Calculated properties

Crystal & System & Functional & Remark & Standard deviation of the formation energy over sites, charge state -1 [eV] \\
\hline
interstitial H in non-crystalline In-Hf oxide of metal ratio In:Hf = 5:1 & Fermi level at the conduction band minimum, against ½H2 & DD-PBE0 & a learned potential made the glass; not checked against measurements; some of its traps are shallow in r2SCAN, and may ionise in a larger cell & 0.50 \\